Calculated properties

Crystal & Symmetry & Case & Method & Remark & Result \\
\hline
Pb₂CuTeO₆ & I4/m & - & PBE+U & - & theoretical band gap 1.1 eV \\
FePt₂Ni₂ & Imm2 & - & PET-OMat-S (machine-learned potential) & without LO-TO splitting & highest zone-center phonon 241 cm⁻¹ \\
CdTeMoO₆ & P-42₁m & - & PET-MAD-S 1.6+D3(BJ) (machine-learned potential) & without LO-TO splitting & highest zone-center phonon 937 cm⁻¹ \\
cesium lead triiodide (CsPbI₃) & Pm-3m & - & DFT-LDA & - & theoretical band gap 0.9 eV \\
ScCr₂ & P6₃/mmc & - & BLYP & doubtful: it includes the strain energy of another functional's geometry & formation energy 0.1 eV per atom \\
FeCoB₂ & Pmc2₁ & - & GGA-PBEsol & - & density of states within about 0.2 eV of the Fermi level 0.582 states/eV per atom; spin polarisation near the Fermi level -63.23 %; largest spin moment on one atom 1.009 μB \\
Ni3Au3Sn2 & Amm2 & - & vdW-DF-cx & - & density of states within about 0.2 eV of the Fermi level 0.646 states/eV per atom \\
PtSSe & - & sheet & HSE06@PBE & doubtful & ionization energy 6.9 eV \\